DFT results

RPBE predicts that a Si dangling bond backed by two Si and one Ge near the SiO2/Si0.75Ge0.25(110) interface, with the Si0.75Ge0.25 strained to Si (0.8 Å into the Si0.75Ge0.25 from interface 2, total charge 0, reaction: Si• + HF → Si-F + H) (remark: one path at one site in one model; the released atom ends up bonded, not free; not checked against measurements) has an energy of the initial state relative to the neutral dangling bond alone and HF in the gas of 0.43 eV, an energy of the transition state relative to the neutral dangling bond alone and HF in the gas of 1.70 eV and an energy of the final state relative to the neutral dangling bond alone and HF in the gas of 0.58 eV.